{"compound": "LaTiO2S", "space_group": "P4/mmm", "method": "MACE-MPA-0 (machine-learned potential)", "K0 [GPa]": 150}